orthorhombic Cd1 Fe1 Mn1 O4 (Pnma, no. 62) was studied in PBE+U, where its atomic volume equals 11 Å³/atom.